RbAgF$_2$ in R$\bar{3}$m, (11$\bar{2}$0)-oriented surface, film thickness 12.3 Å
functional: PBEsol
surface energy per unit area: 0.13 J/m2

Au3Cu in R-3m, (10-10) surface, 8.2 Å film
functional: HSE06
remark: doubtful: it includes the strain energy of another functional's geometry
surface energy per unit area: 1.02 J/m2